Ir(cyclo[CCHCHCHCH]) adsorbed on Ir(211)
functional: r2SCAN+rVV10//rev-vdW-DF2
remark: the same calculation in rev-vdW-DF2 missed its lab check
ΔEf (vs. Ir(s), CH₄(g), H₂(g)): 4.71 eV

BH₂F_ads on molybdenum (110)
functional: r2SCAN+rVV10//rev-vdW-DF2
remark: the same calculation in rev-vdW-DF2 missed its lab check
binding energy to the surface (negative if bound): -2.30 eV
energy of formation from BH₃(g), HF(g) and H₂(g): -3.72 eV

single Mo adatom on the Co_0.75Sb_0.25 top layer of Co(0001)
functional: RPBE
remark: the same calculation in r2SCAN+rVV10 missed its lab check on metal adatoms; the adatom is metastable, as it's lower once it enters or rearranges the surface; the added element's arrangement is assumed
adsorption energy referenced to the isolated gas-phase atom (negative if bound): -3.060 eV

rutile TiO₂ supercell (8 formula units) with 1 Al and 1 Ta substituting for Ti atoms, lowest arrangement found, (110) film at 0% biaxial strain, space group Cm
functional: r2SCAN+rVV10
remark: not checked against measurements; for one orientation of the dopants
theoretical band-gap energy: 2.35 eV

oxidative attack of HO₂⁻ on the Ge–H bond of the germanium model cluster GeH(GeH₃)₂-H in water, 1 further explicit water, etchant at 1 mol/L, one-step oxidation
functional: ωB97M-V/C-PCM//B3LYP-D4
remark: this method missed its lab check; probably too high, as this functional overestimates saddles with a long O-O bond; with so few waters the separated reactants lie too high, so the etchant seems too reactive
G(TS) − G(separated reactants) at 25 °C for forming Ge-O and H-O while breaking Ge-H and O-O: 130.6 kJ mol⁻¹

amorphous InGaZnO₄ cooled from the melt at 3 K/ps, O atom (bonded to 2 In and 1 Zn at 1.94 to 2.10 Å) (the lower in coupling of 2 such), defect-free, quenched sample 3
functional: HSE06 on r2SCAN geometries
remark: such values missed their lab check; a learned potential made the glass
¹⁷O quadrupolar coupling constant C_Q: 4.95 MHz

α-quartz SiO2(0001) with 9.7 geminal silanols per nm², then modified (OH replaced by Cl: 0.7 per nm²), recoil ejection of Cl from the surface, kick along the outward normal to the Cl atom, which has 1 Cl-Si bond to the surface and is outermost, 1.44 nm² cell at 0 K, one trajectory after a recoil of 6.31 eV
functional: r2SCAN molecular dynamics
perpendicular kinetic energy E⊥ of Cl at 8.8 fs: 5.41 eV
perpendicular kinetic energy E⊥ of Cl at 19.3 fs: 3.90 eV
perpendicular kinetic energy E⊥ of Cl at 31.3 fs: 2.62 eV
perpendicular kinetic energy E⊥ of Cl at 46.3 fs: 1.69 eV
perpendicular kinetic energy E⊥ of Cl at 64.3 fs: 1.16 eV
perpendicular kinetic energy E⊥ of Cl at 85.3 fs: 0.86 eV

substitutional Mo at the Zr site 4.3 Å below the Si-terminated ZrSi₂(021) surface, axes c < a < b
functional: rev-vdW-DF2
h_Mo above the clean-surface top atomic plane: -4.41 Å
off-site relaxation distance of molybdenum: 0.13 Å
nearest Mo–Si separation: 2.64 Å
atoms-in-molecules (AIM) charge of molybdenum: 0.33 e
largest atomic displacement in the host lattice: 0.15 Å

Ta (space group Im-3m), Au on Ta's site
functional: RPBE
remark: the same calculation in PBEsol missed its lab check
relaxation volume ΔV_rel: -1.5 Å^3
dE_f/dε for biaxial strain in the (110) plane, tension positive: 18 meV/%
formation energy change per unit tensile strain under [100] uniaxial stress: 4 meV/%

non-crystalline In–Ga–Zn oxide with [In]:[Ga]:[Zn] = 2:1:2, O atom (neighbours Zn at 1.98 Å (which has 4 O), Zn at 2.03 Å (4 O), In at 2.18 Å (6 O), In at 2.23 Å (6 O)), defect-free, quenched sample 2
functional: DFT (r2SCAN)
remark: not checked against measurements; a learned potential made the glass
initial-state O 1s core-level shift (CLS) from the mean O binding energy in the defect-free film: 0.06 eV

amorphous In-Ga-O with In:Ga = 3:1, O atom (bonded to 4 In; 2.53 Å from the defect) at interstitial H (charge -1; as H on metal; nearest metals In at 1.9 Å, In at 2.0 Å, In at 3.2 Å, In at 3.4 Å and In at 3.5 Å)
functional: LAK on r2SCAN geometries
remark: such values missed their lab check; a learned potential made the glass; usually not the lowest form at this charge
¹⁷O quadrupolar coupling constant C_Q: -2.45 MHz

gas-phase protolysis NiCp2 + HCl → NiCpCl + CpH
functional: PBE0-D3(BJ)//ωB97X-D3(BJ)
remark: the same calculation in ωB97M-V missed its lab check on activation energies; part of the path wasn't followed, so the barrier may be higher
298 K activation enthalpy for the triplet channel measured from the separated-reactant asymptote: 34.4 kJ mol⁻¹

hexagonal SiC (space group P6₃mc), 4H polytype, in uniaxial strain normal to (0001), lateral lattice held
functional: HSE06 on r2SCAN geometries
remark: on a coarse k-mesh that may miss the band edges
Eg at the highest stress reached with r2SCAN: 2.60 eV

cubic Nb₃Al₂N (space group P4₁32), r2SCAN structure
functional: DFT (r2SCAN)
ballistic conductance per unit area across the (001) plane: 0.201 ×10¹⁵ S/m²
ballistic conductance per unit area across the (110) plane: 0.201 ×10¹⁵ S/m²
ballistic conductance per unit area across the (111) plane: 0.203 ×10¹⁵ S/m²

HF adsorbed on the (100) facet of RuAl with Al as the terminating layer
functional: rev-vdW-DF2
remark: this method missed its lab check on binding energies; some starts fell apart, so it may be short-lived
harmonic ΔG_ads at 200 °C, 10 Pa: 0.63 eV
harmonic ΔG_ads at 300 °C, 10 Pa: 0.82 eV
harmonic ΔG_ads at 400 °C, 10 Pa: 1.01 eV

the gas-phase dissociation Ru(EtCp)Et⁺ → RuEt + EtCp⁺
functional: ωB97M-V//ωB97X-D3(BJ)
remark: not checked against measurements; a species has a lower, rearranged form; a ground state's spin is unsure
ΔE of dissociation at 0 K: 5.79 eV

gas-phase reaction Ti(iPr)(NMe2)3 → TiH(NMe2)3 + propene
functional: r2SCAN-D4//PBE0-D3(BJ)
remark: not checked against measurements
ΔH_298K for the reaction: 106.4 kJ mol⁻¹

cubic MgO (space group Fm3̄m), in shear on (111) along [1-10], other stresses relaxed
functional: DFT (r2SCAN)
stored elastic energy under 1.4% shear deformation: 0.7 meV/atom
stored elastic energy under 3.5% shear deformation: 4.4 meV/atom
stored elastic energy under 7% shear deformation: 17.1 meV/atom
stored elastic energy under 10.5% shear deformation: 37.5 meV/atom
stored elastic energy under 14% shear deformation: 64.3 meV/atom

Rh(111) with an adatom, reaction Rh* + 2 Hacac(g) → Rh(acac)2(g) + H2(g) at the added Rh atom (originally bonded to 3 Rh), 1.55 nm² cell
functional: r2SCAN+rVV10
remark: not checked against measurements; r2SCAN+rVV10's magnetism here may be an artefact
overall reaction energy, normalised to the number of atoms removed: 0.33 eV

cubic Si (space group Fd3̄m), hydrogen interstitial at the 90° Shockley partial, Burgers vector 1/6⟨112⟩, line along ⟨110⟩, glide plane (111), core structure: glide set, with the double-period reconstruction, one defect per 15.4 Å of line
functional: HSE06 on r2SCAN geometries
remark: the same calculation in r2SCAN missed its lab check
defect–dislocation binding energy at EF = EV + 0.09 eV, positive for attraction: 0.40 eV
defect–dislocation binding energy at EF = EV + 0.97 eV, positive for attraction: 0.56 eV

gaseous AsCl2Br, name: bromodichloroarsine
functional: binary-encounter-Bethe (BEB) theory on Hartree-Fock orbitals with an ωB97M-V threshold
remark: not checked against measurements
electron-impact ionization rate constant (Maxwellian EEDF, Te = 2 eV): 2.7e-16 m³/s
electron-impact ionization rate constant (Maxwellian EEDF, Te = 3 eV): 2.5e-15 m³/s
electron-impact ionization rate constant (Maxwellian EEDF, Te = 5 eV): 1.8e-14 m³/s
electron-impact ionization rate constant (Maxwellian EEDF, Te = 10 eV): 9.5e-14 m³/s

clean W(110), C atom (in C2H5; bonded to 2 H and C, and to 3 W of the surface; one of 2 alike) of reacted AlEt3 (split into C2H5Al (on W) and 2 × C2H5 (on W)), coverage 0.88 per nm²
functional: PBEsol ΔSCF on r2SCAN+rVV10 geometries
remark: its lab check passed, but had no case like this; other products may be lower
binding energy Eb of the carbon 1s level with respect to the Fermi energy after calibration to one experimental line: 285.09 eV

non-crystalline In–Ga–Zn oxide with [In]:[Ga]:[Zn] = 2:1:1, O atom (bonded to 1 In, 1 Ga and 1 Zn; 2.44 Å from the defect) at interstitial H (charge +1; as a hydroxyl; nearest metals Zn at 2.3 Å, In at 2.6 Å, In at 2.7 Å, In at 2.9 Å and In at 2.9 Å)
functional: DFT (r2SCAN)
remark: not checked against measurements; a learned potential made the glass; without the cell's charged background, about 0.2 eV higher per unit of positive charge; with the core hole its sign may differ
initial-state O 1s core-level shift (CLS) from the mean O binding energy in the defect-free film: -0.09 eV
O 1s BE shift (initial state only, same atom, defective minus pristine): 0.13 eV

bixbyite In₂O₃, indium-site zinc (Zn_In), in its lowest form at each charge
functional: DFT (r2SCAN)
remark: not checked against measurements
lowest principal value of the defect elastic dipole, q = -1, Fermi energy at the valence-band maximum (expansion positive): -4.3 eV
intermediate principal double-force moment of the defect (elastic dipole, positive = expansive), charge -1, Fermi level at the top of the valence band: -4.3 eV
most positive principal value of the elastic dipole tensor for charge state -1, Fermi level pinned at the VBM (positive for an expansive defect): -3.4 eV